Computed values

Crystal, Symmetry, System, Theory, Remark, Result
BCl2F, "Cmcm, no. 63", at 6 GPa, optB88-vdW, without LO-TO splitting, highest zone-center phonon 1187 cm-1
NbW2Mo9 intermetallic, "Immm, no. 71", +1.5% isotropic strain within the (010) plane, r2SCAN+SOC, -, volume 16 Å³/atom
strontium calcium tin sulfide Sr3Ca3SnS8, "R-3m, no. 166", -1.5% axial strain in the [11-20] direction, r2SCAN+D3(BJ)-ATM, -, "energy relative to the unstrained cell 1.380 meV/atom; uniaxial stress, positive in tension -1.139 GPa"
MgCdSSe, P63mc, -, HISS, -, electron effective mass 0.19 m_e
FeIr7 intermetallic, "Fm-3m, no. 225", at 15 GPa, AM05, not the ground state, volume 13 Å³/atom
CNb2Si, "P63/mmc, no. 194", -, PET-OMAD-S (machine-learned potential), -, elastic constant C44 172.8 GPa; Poisson's ratio (Hill average) 0.276; longitudinal speed of sound in a polycrystal 7.024 km/s; transverse speed of sound in a polycrystal 3.909 km/s; elastic Debye temperature 541.5 K
AuBr2Cl2K2, "Cmmm, no. 65", -1% isotropic strain within the (001) plane, PBEsol, -, lowest optical phonon at the zone centre (negative if imaginary) 48.96 cm⁻¹
potassium indium bismuth bromide K2InBiBr6, "R3, no. 146", -, PET-OMat-S (machine-learned potential), -, volume 41 Å³/atom
AlAsIn2P2, "P3m1, no. 156", -, r2SCAN, -, electron effective mass 0.10 m_e
Hg3As2I2, C2/m, at 3 GPa, MACE-MPA-0+D3(BJ) (machine-learned potential), -, lowest optical phonon at the zone centre (negative if imaginary) 30.15 cm⁻¹
Cl6Rb2S, "Fm-3m, no. 225", "+1% [111] uniaxial strain, lateral dimensions fixed", PBEsol, -, lowest optical phonon at the zone centre (negative if imaginary) 50.53 cm⁻¹; mean electronic relative permittivity 3.694; long-wavelength refractive index (mean over directions) 1.922; birefringence (extraordinary less ordinary index) -0.010
Cd3Ir2Ag, P4/mmm, -, PBEsol, -, lowest optical phonon at the zone centre (negative if imaginary) 77.27 cm⁻¹